DFT results

With MS0, we obtain for a neutral v_{N} center in IrZr₃N (space group Cmcm, orthorhombic) (30 atoms per supercell, pure elements as reference) (remark: doubtful: it includes the strain energy of another functional's geometry) a defect formation energy of 4.00 eV.
Calculations on the (010) surface of PbFe2HfO6 (space group Pmn21) (11.1 Å film) with MACE-MPA-0 (machine-learned potential) (remark: not the ground state) yield a surface energy σ of 0.59 J/m^2.
With r²SCAN, we obtain for a (001) slab of WZrSi (thickness: approx. 8 Å, indexing: ordered cell) a calculated band-gap energy of 0.00 eV.
Calculations on a Lu_{Sr} center (10-fold site) in palmierite-type V₂Sr₃O₈ (1/6 substitution) with r²SCAN yield a cell parameter a of 5.607 Å, a cell length c of 19.65 Å, a mean dopant–neighbour distance over the 10 closest atoms of 2.637 Å and a change in average atomic volume of -2.436 %.
With r²SCAN, we obtain for N substituting for O in a sheet of TeO3 (1 in 24) a ΔE_sub of 4.50 eV.
With r2SCAN+SOC, we obtain for a neutral C interstitial in Ba8Bi5Te (space group I-4) (28-atom cell) (remark: doubtful: the average over energy may be far from the value at the Fermi level itself, and can even change the other way) a N(E) within ~0.4 eV of EF of 0.340 states/eV per atom.
With PBEsol, we obtain for Hf2TaFe (space group Fmmm) (remark: doubtful: it relaxed to a cell whose proportions differ from the given one's by over 8%) a N(E) within ~0.4 eV of EF of 0.985 states/eV per atom, a spin polarization P close to the Fermi level of 1.44 % and a max. atomic spin moment ms of 0.736 μB.
Calculations on Cu₅Pt₄Co (100) (space group P1̄, triclinic) (8.5-Å-thick slab) with PBEsol+DMFT yield a largest local d moment surviving at long times in the paramagnet of 1.727 μB and a max. instantaneous d moment of 1.933 μB.